Calculated properties

Ti2SiGe in Immm was studied in r2SCAN+rVV10 (remark: doubtful: it includes the strain energy of another functional's geometry), where its ΔHf equals -0.51 eV per atom.